HSE06 run on Fe₂Rh₈Zn₂SnPb₃ (No. 139) (remark: doubtful: it includes the strain energy of another functional's geometry) finished: energy of mixing from FeRh4ZnPb2 and FeRh4ZnSn2 in the P4/mmm structure = 4.134 meV/atom